{"compound": "tetragonal titanium nickel silicide (TiNiSi₂)", "space_group": "P4/mmm, no. 123", "system": "neutral V_{Ti}, 32-atom host supercell", "method": "PBEsol", "mean outward shift of the defect site's first shell of neighbours [Å]": -0.123, "largest shift of a host atom [Å]": 0.135}
{"compound": "Mo2SeTe3", "space_group": "P3m1", "system": "neutral Te vacancy (site 2 of 6), 36-atom cell", "method": "rVV10", "mean outward shift of the defect site's first shell of neighbours [Å]": 0.487, "largest shift of a host atom [Å]": 1.806}
{"compound": "monoclinic ordered In₀.₆Al₀.₄P", "space_group": "Cm, no. 8", "system": "neutral V_{P} (site 3 of 5), 30-atom host supercell", "method": "PBE", "mean outward shift of the defect site's first shell of neighbours [Å]": -0.096, "largest shift of a host atom [Å]": 0.367}
{"compound": "tetragonal calcium palladium phosphide (CaPd₂P₂)", "space_group": "I4/mmm, no. 139", "system": "neutral V_{Pd}, 25-atom host supercell", "method": "r2SCAN", "mean outward shift of the defect site's first shell of neighbours [Å]": -0.019, "largest shift of a host atom [Å]": 0.073}
{"compound": "Pb2MoWO8", "space_group": "I-4", "system": "neutral O vacancy (next to 1 W), 24-atom cell", "method": "PBEsol", "mean outward shift of the defect site's first shell of neighbours [Å]": -0.168, "largest shift of a host atom [Å]": 0.664}
{"compound": "trigonal PtSSe₅Sn₂", "space_group": "P3m1, no. 156", "system": "neutral Se_{Sn} (site 1 of 2), 36-atom host supercell", "method": "rev-vdW-DF2", "mean outward shift of the defect site's first shell of neighbours [Å]": -0.023, "largest shift of a host atom [Å]": 0.038}
{"compound": "rhombohedral GeMg₂O₆Sn", "space_group": "R3, no. 146", "system": "neutral V_{Sn}, 40-atom host supercell", "method": "PBE", "mean outward shift of the defect site's first shell of neighbours [Å]": 0.203, "largest shift of a host atom [Å]": 0.414}
{"compound": "CsCl-type AlIr", "system": "neutral Ir_{Al}, 32-atom host supercell", "method": "PBEsol", "mean outward shift of the defect site's first shell of neighbours [Å]": 0.050, "largest shift of a host atom [Å]": 0.050}
{"compound": "SnGe5Si2", "space_group": "P3m1", "system": "neutral Ge-on-Si antisite (site 1 of 2), 32-atom cell", "method": "PBEsol", "mean outward shift of the defect site's first shell of neighbours [Å]": 0.036, "largest shift of a host atom [Å]": 0.037}
{"compound": "trigonal NbSSe₃Ta", "space_group": "P3m1, no. 156", "system": "neutral V_{Nb}, 24-atom host supercell", "method": "PBE+D3(BJ)", "mean outward shift of the defect site's first shell of neighbours [Å]": 0.016, "largest shift of a host atom [Å]": 0.098}
{"compound": "wurtzite cadmium sulfide", "system": "neutral V_{Cd}, 36-atom host supercell", "method": "PBEsol", "mean outward shift of the defect site's first shell of neighbours [Å]": -0.113, "largest shift of a host atom [Å]": 0.124}
{"compound": "zinc-blende gallium antimonide", "space_group": "F4̄3m, no. 216", "system": "neutral V_{Sb}, 32-atom host supercell", "method": "PBEsol", "mean outward shift of the defect site's first shell of neighbours [Å]": -0.589, "largest shift of a host atom [Å]": 0.746}
{"compound": "monoclinic Hf₃SSe₅", "space_group": "Cm, no. 8", "system": "neutral V_{Se} (site 2 of 5), 27-atom host supercell", "method": "PBE+D3(BJ)", "mean outward shift of the defect site's first shell of neighbours [Å]": 0.289, "largest shift of a host atom [Å]": 0.293}
{"compound": "zinc-blende aluminum nitride", "system": "neutral V_{Al}, 54-atom host supercell", "method": "r2SCAN", "mean outward shift of the defect site's first shell of neighbours [Å]": 0.206, "largest shift of a host atom [Å]": 0.206}
{"compound": "monoclinic copper hydride (Cu₂H)", "space_group": "C2/m, no. 12", "system": "neutral V_{Cu}, 36-atom host supercell", "method": "r2SCAN", "mean outward shift of the defect site's first shell of neighbours [Å]": 0.037, "largest shift of a host atom [Å]": 0.221}
{"compound": "tetragonal indium aluminum arsenide (In₂AlAs₃)", "space_group": "I4̄m2, no. 119", "system": "neutral V_{In}, 30-atom host supercell", "method": "r2SCAN", "mean outward shift of the defect site's first shell of neighbours [Å]": -0.284, "largest shift of a host atom [Å]": 0.393}